AsH3 on Si(100)-(2×1) with each dimer atom capped by a single Cl (undissociated, 0.85 molecules/nm²) was studied in r2SCAN+rVV10, where its closest nonbonded contact between adsorbate As and surface Cl equals 3.62 Å and its largest-magnitude change in As-H bond length on adsorption (signed) equals -0.001 Å.